Calculated properties

Formula; Space group; Functional; Mean density of states in a window of roughly ±0.4 eV centred on EF [states/eV per atom]
La6NO5; C2/m; HSEsol; 0.331